Task: estimate the DFT-PBE result for a Pd atom occupying an Ir lattice site (Pd$_\text{Ir}$) in double perovskite Ba$_2$CaIrO$_6$ (1 out of 4) (remark: not the ground state; doubtful).
Answer: DOS within ~0.4 eV of E$_F$ 0.416 states/eV per atom, cell spin magnetic moment 6.915 μB and largest single-site spin moment (m$_{max}$) 1.159 μB

Task: estimate the DFT-PBE result for the barium gallium arsenide Ba$_7$Ga$_4$As$_9$ in Pmmn.
Answer: DOS within ~0.4 eV of E$_F$ 0.083 states/eV per atom

Q: What does DFT-r2SCAN give for a substitutional Pd impurity (Pd$_\text{Ag}$) in Ag (1 out of 27) (remark: doubtful: the k-mesh, or the interpolation on it, may be too coarse)?
A: The DOS within ~0.4 eV of E$_F$ is 0.320 states/eV per atom.

Task: estimate the DFT-r2SCAN result for an In atom occupying a Si lattice site (In$_\text{Si}$) in FeB-type LaSi (25% In doping).
Answer: DOS within ~0.4 eV of E$_F$ 0.803 states/eV per atom

Q: What does rVV10 give for intermetallic TiTaRe$_2$ in Fm$\bar{3}$m?
A: The DOS within ~0.4 eV of E$_F$ is 0.532 states/eV per atom.

Task: estimate the WC result for a Mg atom occupying a Cd lattice site (Mg$_\text{Cd}$) in intermetallic Ti$_2$CdPb in Pmmm (1 out of 8).
Answer: DOS within ~0.4 eV of E$_F$ 0.942 states/eV per atom

Task: estimate the DFT-r2SCAN result for a neutral Ge vacancy (site 5 of 5) in SnGe4 in Cm (30-atom cell).
Answer: DOS within ~0.4 eV of E$_F$ 0.247 states/eV per atom

Q: What does AM05 give for Si4SnGe3 in Pm-3m?
A: The DOS within ~0.4 eV of E$_F$ is 0.575 states/eV per atom.

Task: estimate the DFT-PBE result for the tantalum tungsten molybdenum nitride TaW$_2$MoN$_4$ in P3m1.
Answer: DOS within ~0.4 eV of E$_F$ 0.352 states/eV per atom

Q: What does DFT-r2SCAN give for YPtIn in P31m?
A: The DOS within ~0.4 eV of E$_F$ is 0.585 states/eV per atom.

Q: What does DFT-PBEsol give for neutral Zr on the Si site (Zr$_\text{Si}$) in ZrCuSiAs in P4/nmm (supercell size: 32 atoms)?
A: The DOS within ~0.4 eV of E$_F$ is 0.355 states/eV per atom.

Q: What does DFT-PBE give for TaW$_3$Si$_3$Ge in Pmm2?
A: The DOS within ~0.4 eV of E$_F$ is 0.588 states/eV per atom.